Simulation summary

At the rVV10 level, a neutral Br vacancy in AlBrI2 (space group Cm) (36-atom cell) shows a net spin magnetization integrated over the cell of 1 Bohr magnetons and a maximum site-projected spin moment of 0.298 Bohr magnetons.
At the r2SCAN level, EuCo2Si2 (space group I4/mmm) shows a C13 of 69.56 GPa, a C33 of 136.9 GPa, a C44 of 107.5 GPa, a maximum site-projected spin moment of 6.711 Bohr magnetons, a Poisson's ratio (Voigt–Reuss–Hill average) of 0.189 and a longitudinal sound speed in the polycrystalline material of 5.705 km s⁻¹.
At the PBEsol level, a neutral Cu interstitial in Ga6Al2N5P3 (space group Cm) (32-atom cell, from the pure elements) shows a defect formation energy of 2.33 eV.
According to PET-OMat-S (machine-learned potential), a neutral As-on-P antisite (site 3 of 3) in Ga3Al3P5As (space group P2, No. 3) (24-atom host supercell, chemical potentials taken from the elemental phases) has a defect formation energy of 0.29 eV.